Calculated properties

Calculations on TiCl4 adsorbed on Ru(0001) (clean surface) (A = 1.01 nm² per cell) with transition-state theory on optB88-vdW//r²SCAN+rVV10 (remark: not checked against measurements) yield an Arrhenius activation energy of molecular desorption at 250 °C of 2.79 eV, a log10 of the rate constant for non-dissociative desorption in s⁻¹ at 150 °C of -16.0, a log10 of the rate constant for non-dissociative desorption in s⁻¹ at 250 °C of -9.7, a log10 of the rate constant for non-dissociative desorption in s⁻¹ at 350 °C of -5.4 and a log10 of the rate constant for non-dissociative desorption in s⁻¹ at 450 °C of -2.3.

With transition-state theory on r²SCAN+rVV10, we obtain for the reaction [C11H19O2]* + MoO2Cl2 → Cl* + [C11H19O2]MoO2Cl at a full inhibitor layer of 2,2,6,6-tetramethyl-3,5-heptanedione (enol) (bound by Hthd + NH2* → C11H19O2* + NH3; 1.7 per nm²), less one molecule per cell, on amorphous Si<sub>3</sub>N<sub>4</sub>, surface groups: 4.3 NH<sub>2</sub>/nm² + 4.3 NH/nm² (1.16 nm² surface unit cell, gas-phase pressure of 10 Pa) (remark: not checked against measurements; its edge-sharing tetrahedra may be unusually reactive; one patch of a glass that a learned potential made; the reference layer relaxed to a lower form; the slab has a lower form; with estimated vibrations) a base-10 logarithm of the Arrhenius A factor for reaction from the adsorbed precursor state in s⁻¹ at 400 °C of 13.2 and a base-10 logarithm of the unimolecular rate constant from the adsorbed state in s⁻¹ at 400 °C of -8.6.

With optB88-vdW//r²SCAN+rVV10, we obtain for the reaction AlMe2(OiPr) → AlC4H10O* + CH3* (AlMe2(OiPr) = isopropoxodimethylaluminium) on amorphous SiO<sub>2</sub> with 4.1 OH per 100 Å² of surface (A = 1.45 nm² per cell) (remark: not checked against measurements; one patch of a glass that a learned potential made; the slab has a lower form) a reaction energy from the separated reactants to the adsorbed products of -2.23 eV.

With HISS, we obtain for an interstitial H atom close to the interface between SiO<sub>2</sub> and 4H-SiC(1-100) (2.9 Å into the 4H-SiC from interface 1, bonded to 1 C + 1 Si at charge +1, bonded to 3 Si at charge -1) (remark: one site in one model; its depth differs with its charge; the same calculation in HSE06 missed its lab check) a (+1/-1) charge transition level above the VBM of 4H-SiC of 2.27 eV.

Calculations on the WHF<sub>4</sub> + F⁻ channel of DEA to gaseous WHF<sub>5</sub> with ωB97M-V//ωB97X-D3(BJ) (remark: not checked against measurements) yield an E<sub>th</sub> (thermochemical, 0 K) of 0.89 eV.

Calculations on the gas-phase dissociative ionization e⁻ + ZnCl(acac) → ZnCl⁺ + acac + 2 e⁻ (acac: acetylacetonato) with B2GP-PLYP-D3(BJ)//ωB97X-D3(BJ) (remark: not checked against measurements) yield an E<sub>th</sub> (thermochemical, 0 K) of 13.18 eV.

With r2SCAN, we obtain for heavily doped InGaZnO<sub>4</sub> (R3m) in which 3.1×10²¹ germanium atoms per cm³ replace 25% of the zinc atoms (non-SOC calculation, crystal with distinct Ga and Zn layers, ordered array of charge-neutral dopants, undoped lattice constants from r2SCAN) (remark: the same calculation in HSE06 missed its lab check) a calculated ΔE<sub>g</sub> (undoped host, same electron density, jellium background) of -0.028 eV, an optical bandgap increase of the undoped host with as many excess electrons in a homogeneous neutralizing background of 2.698 eV, an electron optical mass in the jellium-doped pure host at equal carrier density of 0.786 m_e and a bare plasma frequency ω<sub>p</sub> of the dopant-free host with equally many electrons in jellium of 3.28 eV.

Calculations on the gas-phase dissociative electron attachment e⁻ + SiH(OMe) → SiH⁻ + OCH3 with PBE0-D3(BJ)//ωB97X-D3(BJ) (remark: not checked against measurements) yield an E<sub>th</sub> (thermochemical, 0 K) of 3.07 eV.

With ωB97X-D3(BJ), we obtain for gaseous SnF4(SMe2) (name: (dimethyl sulfide)tetrafluorotin) a Hirshfeld atomic charge of Sn of 0.76 e, a lowest Hirshfeld partial charge on any F atom of -0.29 e, a highest Hirshfeld charge on any F atom of -0.28 e and a Hirshfeld charge on the dimethyl sulfide ligand of 0.38 e.

Calculations on a freestanding (-111)-oriented monoclinic ZrO<sub>2</sub> (P21/c) thin film with a thickness of 5 cation layers (1 HCl adsorbed on each surface per 44 Å² cell) with one-shot HSE06 on r²SCAN+rVV10 orbitals and geometries (remark: not checked against measurements; sensitive to the arrangement of H) yield an ionisation potential shift relative to the clean slab (measured from the bulk valence band maximum, averaged over the two faces) of 0.19 eV.

With LAK + Landauer transport, we obtain for the bcc Mo(110)/hcp Ru(0001) (2 ML)/bcc Mo(110) junction (bottom/middle/top, surface cell ratio 14:15:14, ε<sub>max</sub> = 1.8%, in-plane rotation of close-packed rows between adjacent crystals 11° (lower interface), 11° (upper interface)) (remark: the same calculation in r2SCAN missed its lab check on sharp joins of pure metals; an idealized interface; a layer is distorted or partly rebuilt) a RA product of 1.19 fΩ m², an electron reflection coefficient R (mean) of 57.3 % and a ballistic Landauer conductance per unit area of 0.4827 ×10¹⁵ S/m².

Calculations on a Co atom (in C3CoNO4; bonded to 3 C and N) of reacted Co(CO)3(NO) (inserted into a surface Si-Si bond) on (2×1)-reconstructed Si(100) surface with each dimer atom capped by one H (adsorption density 0.85 nm⁻²) with r²SCAN+rVV10 (remark: other products may be lower) yield a distance from Co to its nearest bonded C neighbour of 1.76 Å, a longest Co-C bond distance of 1.77 Å, an internuclear distance of the cobalt-nitrogen bond of 1.78 Å and a vertical offset Δz from the highest non-H atom of the pre-adsorption surface of 2.8 Å.

Calculations on an F atom (bonded to B, and to Al of the surface) of intact adsorbed BF3 on bare RuAl(110) surface (adsorption density 1.00 nm⁻²) with RPBE ΔSCF on r²SCAN+rVV10 geometries (remark: not checked against measurements) yield a F 1s binding energy shift relative to F bonded to B in gas-phase BF<sub>3</sub> (work function of the adsorbate-free surface added) of -4.25 eV.

With rev-vdW-DF2, we obtain for Hf(NH<sub>2</sub>)Br on the Hf/N-terminated (100) surface of HfN (remark: the program warned about an electronic state) a r(N–H) within the adsorbate of 1.03 Å.

Calculations on MoCl<sub>5</sub> on a (2×1)-O overlayer at threefold hollows on Mo(110), θ_O = 1/2 ML (molecular adsorbate, areal density 0.89 nm⁻²) with r²SCAN+rVV10 (remark: partly dissociated, with a bond stretched by over 18%; at best metastable, as a reacted form is lower in r2SCAN+rVV10) yield a length of the shortest adsorbate-to-surface Cl-Mo bond of 2.53 Å and a maximum adsorption-induced Mo–Cl bond length change of 0.428 Å.

Calculations on gaseous As(SH)3 (name: tris(sulfanyl)arsine) with CCSD(T)//ωB97X-D3(BJ) (remark: not checked against measurements) yield an ionization energy without geometry relaxation of 9.02 eV, a first adiabatic ionization energy of 8.80 eV, an adiabatic electron affinity of 0.93 eV and a negative-ion vertical detachment energy of 2.65 eV.

Calculations on polar orthorhombic (Pca21) Hf0.5Zr0.5O2 with N on 6.25% of the anion sites and compensating vacancies on 3.12% of the O sites (stress-free, one quasi-random Hf16Zr16O58N4 cell) with LDA (remark: not checked against measurements; the polar phase is strongly distorted) yield a Hill average of the bulk modulus, K<sub>H</sub> of 201 GPa and a shear modulus (Voigt–Reuss–Hill average) of 95 GPa.

Calculations on an isolated pair of neutral Al and Pt atoms (lowest electronic state found, relative to the separate atoms) with scalar-relativistic Hartree-Fock (remark: not checked against measurements) yield a pair potential V(r) at r = 0.25 Å of 9514.1 eV, a pair potential V(r) at r = 0.3 Å of 6086.0 eV, a pair potential V(r) at r = 0.35 Å of 4094.0 eV, a pair potential V(r) at r = 0.4 Å of 2857.8 eV, a pair potential V(r) at r = 0.45 Å of 2037.2 eV and a pair potential V(r) at r = 0.5 Å of 1475.0 eV.

Calculations on amorphous indium gallium zinc oxide (In:Ga:Zn = 2:1:3 in atomic ratio) with interstitial oxygen (at a site where it rests at charge 0 as a peroxide ion, with O bonded to Zn at 1.95 Å, Zn at 2.13 Å, In at 2.24 Å, and O bonded to Zn at 2.02 Å, Ga at 2.16 Å, Zn at 2.47 Å) with HISS (remark: a learned potential made the glass; not checked against measurements, and a related check on crystals missed; one site in one model; includes a lasting rearrangement of the glass) yield a (0/2-) CTL below the CBM of 0.93 eV and a (0/2-) CTL above the VBM of 2.18 eV.

With PBEsol, we obtain for perovskite BaTiO3 with 6 Zr for Ti in 8 formula units (one quasi-random cell, stress-free, space group Cmc21, pseudocubic axes a ≤ b ≤ c) (remark: not checked against measurements) a lattice parameter along the a axis of 4.123 Å, a length of lattice vector b of 4.123 Å, a c lattice parameter of 4.163 Å, a formula-unit volume of 70.77 Å^3, an average bond angle at the anions bridging octahedra of 172.5 ° and a largest deviation of α, β or γ from 90° of 0.1 °.

With rev-vdW-DF2 on r²SCAN+rVV10 geometries, we obtain for Ru adatom on free-standing graphene with a divacancy (remark: not checked against measurements; leaving the opening costs more) an energy barrier for passing through the monolayer from the landing site of 1.44 eV.

With unimolecular rate theory on ωB97M(2)//PBE0-D3(BJ), we obtain for gaseous Mo((CH3)3CN)2Cl2 (10 Pa in N<sub>2</sub> carrier gas at 100 Pa) (remark: the same calculation in ωB97M-V missed its lab check on main-group rates) a log10 of an upper bound on the total one-step unimolecular decomposition rate in s⁻¹ at 100 °C of -18.3, a log10 of an upper bound on the total one-step unimolecular decomposition rate in s⁻¹ at 200 °C of -10.9, a log10 of an upper bound on the total one-step unimolecular decomposition rate in s⁻¹ at 300 °C of -5.6, a log10 of an upper bound on the total one-step unimolecular decomposition rate in s⁻¹ at 400 °C of -1.8 and a T at which k<sub>uni</sub>,max = 0.01 s⁻¹ (upper bound, all one-step unimolecular decomposition channels) of 395 °C.

With r2SCAN, we obtain for wurtzite GaN alloyed with Ca and Hf at 8.33% and 8.33% of the cation sites, respectively ((0001) film, ε<sub>xx</sub> = ε<sub>yy</sub> = 0%, single SQS cell (Ga<sub>40</sub>Ca<sub>4</sub>Hf<sub>4</sub>N<sub>48</sub>)) (remark: the same calculation in r2SCAN+rVV10 missed its lab check) an ε<sub>∞</sub>,⊥ of 5.63 and an extraordinary component of the high-frequency dielectric tensor, E ∥ c of 5.80.

With r²SCAN+rVV10, we obtain for one S atom on free-standing monolayer h-BN with a single N vacancy (the relaxed defect's two sides differ, and one is called the upper, where it lands from below) a height above the sheet's mid-plane of -1.33 Å, a Bader net charge Q_S of -1.39 e, a magnetic moment in the PAW sphere of S of 0.05 μB, a d<sub>min</sub>(guest S–sheet B) of 1.90 Å, a maximum displacement of the membrane atoms of 0.60 Å and a total magnetic moment μ<sub>tot</sub> (spin contribution) of 1 μ_B.